DFT results

## GaAs, -2.4% uniaxial strain along [110]
DFT-LDA results
E_strain: 5.073 meV/atom
uniaxial normal stress (compression negative): -3.037 GPa